Simulation summary

- GaAl₂PAs₂ in P3m1, substitutional sulfur impurity at the arsenic site (next to 4 Al), 1 in 8: PET-MAD-S 1.6+D3(BJ) (machine-learned potential) substitutional energy -0.68 eV
- In3GaSe3S in P3m1, As substituting for S, 1 in 4: PBE+D4 (remark: doubtful: it includes the strain energy of another functional's geometry) substitutional energy 1.86 eV